Simulation summary

r2SCAN-D4//ωB97X-D3(BJ) gives the gas-phase dissociative electron attachment e⁻ + CrMe2 → CrMe⁻ + CH3 (remark: not checked against measurements) a reaction threshold energy from thermochemistry at 0 K of 1.56 eV.